Calculated properties

DFT-PBEsol run on Ag₄Hg₃Sn₂Se₉ [P1], Cu_Hg (site 1 of 3), 1/6 substitution finished: ΔE_sub = 0.20 eV